First-principles data

## amorphous SiO2, reaction Si-O + H2S → Si-SH + H-O of one molecule with one Si-O bond, at one 1.61 Å bond picked as typical, with the attacked Si bonded to 4 O, and the leaving O to 2 Si at an angle of 158° to the bond
rev-vdW-DF2 on r2SCAN+rVV10 geometries results
remark: barely checked against measurements; a learned potential made the glass; probably about 0.2 eV too low, to judge by coupled cluster on molecules
transition-state energy (relative to the free gas and the empty glass): 1.96 eV
activation barrier (from the molecule's lowest state beside the bond): 2.27 eV